Computed values

TiSb2 (I4/mcm), +1.5% biaxial strain in the (001) plane | vdW-DF2 (remark: doubtful) | electronic density of states near the Fermi level (within about 0.2 eV): 0.399 states/eV per atom
VAs (P63/mmc) | DFT-r2SCAN | formation energy: -0.54 eV atom⁻¹